Zr6MoAg [C2/m], Pb at the Mo position, substituted fraction x = 1/4 / DFT (r2SCAN) / electronic density of states near the Fermi level (within about 0.4 eV): 1.006 states/eV per atom
MgZrPdZn [F-43m] / DFT-PBEsol / bulk modulus K: 114 GPa
VRu3 [P63/mmc] / mBEEF / electronic density of states near the Fermi level (within about 0.2 eV): 1.348 states/eV per atom
Sr2Au [I4/mcm], neutral N interstitial, 24-atom cell / r²SCAN+D4 / electronic density of states near the Fermi level (within about 0.4 eV): 0.625 states/eV per atom
Y3RuIn3Ge2 [P-62m], (10-10)-oriented surface, 6.3 Å thick film / DFT (LDA) / theoretical band-gap energy: 0.00 eV
Ta5W4Pt [P4/mmm], (110)-oriented surface, 6.9 Å thick film / hybrid DFT (HSE06) / electronic density of states near the Fermi level (within about 0.2 eV): 0.666 states/eV per atom
Ca4MgAg [P4/mmm], Au substituting for Ag, 1 in 4 / DFT (r2SCAN) / substitution energy: -1.15 eV
HfIr2In [I4/mmm], (100) surface, 4.3 Å film / DFT-PBEsol / workfunction: 4.46 eV
GeSi3 [Pmmn], (001)-oriented surface, slab thickness 16.4 Å, H-passivated / hybrid DFT (HSE06) / theoretical Eg (direct): 1.467 eV
Mg5Rh4In [P4/mmm] / hybrid DFT (HSE06) / electronic density of states near the Fermi level (within about 0.2 eV): 0.319 states/eV per atom
Y8SiBi3Te4 [R-3m], neutral Te-site vacancy (site 2 of 2), pure-element reservoirs, 32-atom supercell / AM05 (remark: doubtful: it includes the strain energy of another functional's geometry) / E_f: 3.83 eV
Ti5Ga [P2/m] / WC / electronic density of states near the Fermi level (within about 0.4 eV): 1.309 states/eV per atom
Ag2CuInS4 [I-4] / hybrid DFT (HSE06) / electronic density of states near the Fermi level (within about 0.2 eV): 0.615 states/eV per atom
Cu2Ni3Sn2 [Cm], (010)-oriented surface, 9.7 Å thick film / DFT-PBEsol / workfunction: 4.58 eV
Ti4TaAl5 [P2/m], neutral antisite Ti on the Al sublattice (site 1 of 3), 30-atom supercell / DFT (r2SCAN) / average nearest-neighbor outward relaxation at the defect site: -0.014 Å / maximum displacement of a host atom from its unrelaxed position: 0.062 Å
Ga6Te5Se [Cm], nanosheet, thickness of 2 layers / r²SCAN+D4 (remark: doubtful) / valence band maximum below the vacuum level: 5.11 eV